When a neutral Sn atom on Al's site in bare AlAs(110) surface (lateral cell area of 1.36 nm²) is calculated with HSE06-D3(BJ)//r2SCAN+rVV10 (remark: r2SCAN+rVV10 missed its lab check; its electronic state is in doubt), the segregation energy from the sixth atomic layer to the top atomic layer (negative if favourable) is -1.14 eV, the segregation energy from the sixth atomic layer to the second atomic layer (negative if favourable) is -0.41 eV, the segregation energy from the sixth atomic layer to the third atomic layer (negative if favourable) is -0.33 eV and the segregation energy from the sixth atomic layer to the fourth atomic layer (negative if favourable) is -0.25 eV. We ran HSE06-D3(BJ)//r2SCAN+rVV10 on a neutral Be atom on Al's site in bare AlSb(110) surface (lateral cell area of 1.61 nm²) (remark: r2SCAN+rVV10 missed its lab check; its electronic state is in doubt; may include the trapping of the dopant's carrier) and found that its segregation energy from the sixth atomic layer to the top atomic layer (negative if favourable) is -0.30 eV, its segregation energy from the sixth atomic layer to the second atomic layer (negative if favourable) is -0.17 eV, its segregation energy from the sixth atomic layer to the third atomic layer (negative if favourable) is -0.04 eV and its segregation energy from the sixth atomic layer to the fourth atomic layer (negative if favourable) is -0.02 eV. We ran rev-vdW-DF2//r2SCAN+rVV10 on a neutral Ga atom on Ge's site in H-passivated Ge(110) (lateral cell area of 1.36 nm²) (remark: r2SCAN+rVV10 missed its lab check) and found that its segregation energy from the sixth atomic layer to the top atomic layer (negative if favourable) is 0.21 eV, its segregation energy from the sixth atomic layer to the second atomic layer (negative if favourable) is 0.08 eV, its segregation energy from the sixth atomic layer to the third atomic layer (negative if favourable) is 0.04 eV, its segregation energy from the sixth atomic layer to the fourth atomic layer (negative if favourable) is 0.00 eV and its segregation energy from the sixth atomic layer to the top atomic layer, with that site's H gone to the gas as ½ H2 (negative if favourable) is 0.15 eV. We ran r2SCAN+rVV10 on a neutral Si atom on In's site in bare InSb(110) surface (lateral cell area of 1.80 nm²) (remark: this method missed its lab check) and found that its segregation energy from the sixth atomic layer to the top atomic layer (negative if favourable) is -0.50 eV, its segregation energy from the sixth atomic layer to the second atomic layer (negative if favourable) is -0.21 eV, its segregation energy from the sixth atomic layer to the third atomic layer (negative if favourable) is -0.13 eV and its segregation energy from the sixth atomic layer to the fourth atomic layer (negative if favourable) is -0.01 eV. When a neutral Ge atom on In's site in bare InN(101̄0) surface (lateral cell area of 1.61 nm²) is calculated with r2SCAN+rVV10 (remark: this method missed its lab check), the segregation energy from the sixth atomic layer to the top atomic layer (negative if favourable) is -0.06 eV, the segregation energy from the sixth atomic layer to the second atomic layer (negative if favourable) is -0.72 eV, the segregation energy from the sixth atomic layer to the third atomic layer (negative if favourable) is 0.06 eV and the segregation energy from the sixth atomic layer to the fourth atomic layer (negative if favourable) is -0.15 eV. When a neutral As atom on Ge's site in Cl-covered Ge(110) (1.36 nm² cell) is calculated with rev-vdW-DF2//r2SCAN+rVV10 (remark: r2SCAN+rVV10 missed its lab check; includes the strain of a crowded layer), the segregation energy from the sixth atomic layer to the top atomic layer (negative if favourable) is -0.15 eV, the segregation energy from the sixth atomic layer to the second atomic layer (negative if favourable) is -0.16 eV, the segregation energy from the sixth atomic layer to the fourth atomic layer (negative if favourable) is -0.07 eV and the segregation energy from the sixth atomic layer to the top atomic layer, with that site's Cl gone to the gas as ½ Cl2 (negative if favourable) is -0.06 eV. When a neutral S atom on As's site in clean InAs(110) (1.57 nm² cell) is calculated with r2SCAN+rVV10 (remark: this method missed its lab check; may include the trapping of the dopant's carrier), the segregation energy from the sixth atomic layer to the top atomic layer (negative if favourable) is -0.62 eV, the segregation energy from the sixth atomic layer to the second atomic layer (negative if favourable) is -0.24 eV, the segregation energy from the sixth atomic layer to the third atomic layer (negative if favourable) is -0.01 eV and the segregation energy from the sixth atomic layer to the fourth atomic layer (negative if favourable) is -0.03 eV.